First-principles data

ScAl3 (Pm-3m), disorder due to antisite defects, LRO parameter 0.49, ordered = 1, random = 0, no phonons, orientation-averaged by PBEsol + Kubo-Greenwood (remark: not checked against measurements) -> residual (zero-temperature) resistivity 87.5 micro-ohm cm
the reaction CH3CH2CH3* → CH3CHCH3* + H* on Co/Si-terminated CoSi(100) by RPBE//rev-vdW-DF2 (remark: the reactant is unbound in this method, so this means little) -> forward barrier Ea,fwd, referenced to the adsorbed reactant 0.92 eV